Formula, Symmetry, System, Theory, Remark, Result, observed
In3Al2GaSb6, "C2/m, #12", -, DFT (r2SCAN), -, DOS within ~0.4 eV of EF 0.523 states/eV per atom; Voigt–Reuss–Hill shear modulus 20.99 GPa; Hill-averaged Young's modulus 56.30 GPa; Poisson's ratio (Hill) 0.341; polycrystalline longitudinal sound velocity 3.683 km/s; S-wave velocity of the polycrystalline material 1.809 km/s, -
Ti3NbW2Al2, "I4mm, #107", -, SCAN, -, DOS within ~0.4 eV of EF 0.577 states/eV per atom, -
RuPdSi2, "Fm-3m, #225", -, HISS, -, volume per atom 13 Å³ per atom, -
SnAg4In3, "P-6m2, #187", -, DFT (PBEsol), doubtful, DOS within ~0.2 eV of EF 0.444 states/eV per atom, -
orthorhombic GdScO3, -, "ε_[100] = +1%, uniaxial", DFT (PBEsol), -, highest spin magnetic moment among all atomic sites 6.850 μ_B; strain energy per atom 0.903 meV per atom; uniaxial normal stress (compression negative) 2.359 GPa, -
Pt4NbV3, "I4/mmm, #139", -, DFT (PBEsol), -, bulk modulus B 266 GPa, -
BaRh2Cd, R-3m, -, DFT (LDA), -, volume per atom 24 Å³ per atom, -
Pb3CdS2Se2, "R3m, #160", [11-20]–[1-100] shear strain: +1.2%, DFT (PBEsol), -, calculated lowest direct bandgap 0.394 eV, -
TiSeHI, "R3m, #160", -, HSE06+D3, -, calculated lowest direct bandgap 2.115 eV, -
YFeB, "P4/nmm, #129", -, DFT (LDA), -, DOS within ~0.4 eV of EF 0.923 states/eV per atom, -
HfZr3Pd2, P4mm, -, hybrid DFT (HSE06), -, wavenumber of the lowest-lying optical phonon at the Brillouin zone centre (negative if imaginary) 65.39 cm^-1, -
Heusler FeCo2Ge, -, -, r2SCAN+rVV10, -, volume per atom 11 Å³ per atom, -
Na2MgSiTe4, "I-42m, #121", -, MACE-MPA-0 (machine-learned potential), without LO-TO splitting, maximum zone-center phonon frequency (no LO-TO splitting) 318 cm^-1, -
HfGe3Si2N8, "R3m, #160", -, DFT (PBEsol), -, formation energy per atom -0.5 eV per atom, -
CaAg2In, "Fm-3m, #225", at a pressure of 3 GPa, DFT (LDA), -, wavenumber of the lowest-lying optical phonon at the Brillouin zone centre (negative if imaginary) 89.92 cm^-1, -
ScMn2Si2, I4/mmm, -, mBEEF, doubtful, formation energy per atom -0.5 eV per atom, -
HgZn3STe3, R3m, -, DFT (LDA), -, calculated Eg 0.0 eV, -
YSi2TaO8, "I-4, #82", -, DFT (PBEsol), -, hole conductivity effective mass (directional harmonic mean) 1.504 m0; Voigt–Reuss–Hill shear modulus 104.0 GPa; Hill-averaged Young's modulus 271.6 GPa; elastic stiffness constant C11 421.9 GPa; elastic stiffness constant C12 188.6 GPa, -
Ba2LaTaSe6, "R-3, #148", -, r2SCAN+D3(BJ)-ATM, -, calculated Eg 1.0 eV, -
MnAl2, "P6/mmm, #191", -, PBEsol+SOC, not the ground state, net magnetic moment μ 0.7 μ_B/atom, -
La2Rh3Ge, "R-3m, #166", (0001)-plane biaxial strain: -1.5%, hybrid DFT (HSE06), -, DOS within ~0.2 eV of EF 0.412 states/eV per atom; strain energy per atom 5.290 meV per atom; mean in-plane normal stress in the tension-positive convention -3.000 GPa, -
CaCu2In, P4/mmm, -, vdW-DF-cx, -, wavenumber of the lowest-lying optical phonon at the Brillouin zone centre (negative if imaginary) 17.71 cm^-1, -
TiNbMo, Imma, -, DFT (r2SCAN), -, room-temperature resistivity 26 μΩ·cm, -
CdIn2S4, "I-42m, #121", same cell size and shape as CdIn2Se4, DFT (PBEsol), doubtful, static dielectric constant 10, unstrained CdIn2S4 (Fd-3m): static permittivity = 17
AlGaN2, "Cmmm, #65", -, DFT (r2SCAN), -, volume per atom 11 Å³ per atom, -
InGaAl2Sb4, Pmm2, -, MS1, -, volume per atom 31 Å³ per atom, -
CsIrS2, "R-3m, #166", -, PET-MAD-S 1.6 (machine-learned potential), -, Voigt–Reuss–Hill shear modulus 38.51 GPa; Hill-averaged Young's modulus 97.87 GPa; elastic stiffness constant C11 155.6 GPa; elastic stiffness constant C12 44.26 GPa; elastic stiffness constant C13 40.38 GPa; elastic stiffness constant C33 96.09 GPa, -
GaAl5N5Sb, R3, -, DFT (LDA), -, calculated lowest direct bandgap 1.126 eV, -
Pb2In2STe4, "P-3m1, #164", -, SCAN+rVV10, -, volume per atom 31 Å³ per atom, -
Mg2Hg2ZnS5, "R3m, #160", (11-20)-plane biaxial strain: -2.25%, DFT (PBEsol), -, wavenumber of the lowest-lying optical phonon at the Brillouin zone centre (negative if imaginary) 18.87 cm^-1, -
Y2GeO5, "Cmc2_1, #36", same cell size and shape as Bi2GeO5, DFT (r2SCAN), -, calculated lowest direct bandgap 3.436 eV, -
Bi2N, "R-3m, #166", -, rVV10, -, bulk modulus B 60 GPa, -